compound; functional; remark; energy barrier for the surface reaction from the adsorbed initial state [eV]; apparent activation energy relative to the gas-phase reactant [eV]
the reaction CH3CHCH2* → CH3CCH2* + H* on Al-terminated NiAl(100); r2SCAN+rVV10//rev-vdW-DF2; the same calculation in rev-vdW-DF2 missed its lab check; 1.15; -0.65